Calculated properties

Si$_3$Ge:Zn (P-4m2, [Zn] = 7.5×10²⁰ cm⁻³, 2.08% of Si sites), ordered alloy host, neutral periodic dopants, site surrounded by 2 Si and 2 Ge, undoped r2SCAN lattice kept, Wyckoff site symmetry mm2, no SOC; TASK on r²SCAN geometries (remark: not checked against measurements); computed band gap of the undoped host 0.756 eV